## bcc Mg
DFT-LDA results
remark: doubtful
average electron speed at the Fermi level: 11.47 10⁵ m/s

## ordered EuS0.5Te0.5 in No. 123, under uniaxial strain of -1% in the [001] direction
GGA-PBE results
average electron speed at the Fermi level: 1.307 10⁵ m/s
largest single-site spin moment (m_max): 6.601 μB
energy relative to the unstrained structure: 1.295 meV atom⁻¹
axial stress under uniaxial loading (tensile positive): -1.129 GPa